Formula & Space group & Case & Functional & Bond length r(F–C) in the defect centre [Å] & Bond length r(Be–F) in the defect centre [Å] & Total spin moment m_spin [Bohr magnetons] \\
\hline
4H-silicon carbide & P63mc & (F_i–Be_Si) defect complex, 4H, q = 0, Cs symmetry & DFT (r2SCAN) & 1.506 & 1.518 & 1 \\